Calculated properties

PET-OMat-S (machine-learned potential) predicts that MnLi3 in P4/mmm has a ΔH_f of 0.3 eV atom⁻¹.